DFT results

| Compound | Symmetry | System | Functional | Energy quantum of the softest of the three localised nitrogen vibrations with the host held fixed [meV] | N LVM energy (middle of 3 modes, fixed host) [meV] | Energy of the highest of the three local vibrational modes of N in a frozen host lattice [meV] |
|---|---|---|---|---|---|---|
| V2AlC | P6_3/mmc | N_i migration, 3D migration, highest saddle point, N with 6 V neighbours, host C atoms relaxed off-site | DFT (r2SCAN) | 68 | 74 | 82 |